First-principles data

crystal, space group, functional, magnetic moment [μB per atom]
NiTh4BC2, "Amm2, no. 38", DFT-r2SCAN, 0.00
Co2BaO4, "Cmc2_1, no. 36", DFT-HSE06, 0.00
VTi3Mg4N8, "R-3m, no. 166", DFT-r2SCAN, 0.00
FeAlGe2, R-3m, DFT-r2SCAN, 0.00